According to GGA-PBEsol, aluminium diboride [P6/mmm, #191] has a near-Fermi-level density of states (DOS, window half-width ≈ 0.2 eV) of 0.124 states/eV per atom.
At the r2SCAN+rVV10 level, 1T-PtSe2 [P-3m1] (-1% uniaxial strain along [11-20]) shows a near-Fermi-level density of states (DOS, window half-width ≈ 0.2 eV) of 0.141 states/eV per atom.
At the HSE06 level, CeSi2 [I41/amd] shows a near-Fermi-level density of states (DOS, window half-width ≈ 0.2 eV) of 0.914 states/eV per atom.
According to GGA-PBEsol, ScNi2 [Fd-3m] has a near-Fermi-level density of states (DOS, window half-width ≈ 0.2 eV) of 0.723 states/eV per atom.
According to GGA-PBEsol, Pd2NiSn4 intermetallic [C2/m, #12] has a near-Fermi-level density of states (DOS, window half-width ≈ 0.2 eV) of 0.384 states/eV per atom.
At the AM05 level, Ta2FeZn intermetallic [P4/mmm, #123] shows a near-Fermi-level density of states (DOS, window half-width ≈ 0.2 eV) of 0.807 states/eV per atom and a mean Fermi speed of 3.108 10⁵ m/s.
According to HSE06, Ir7In intermetallic [Fm-3m, #225] (remark: doubtful) has a near-Fermi-level density of states (DOS, window half-width ≈ 0.2 eV) of 0.720 states/eV per atom.
According to OFR2, ZrPd8 intermetallic [I4/mmm, #139] has a near-Fermi-level density of states (DOS, window half-width ≈ 0.2 eV) of 0.952 states/eV per atom.